Calculated properties

We ran DFT-HSE06 on BSi2As (I-42d) ((100) plane strained biaxially by -0.5%) and found that its theoretical bandgap is 0.57 eV.
We ran rVV10 on CuAgS4O10 (P-1) and found that its B_0 is 18 GPa.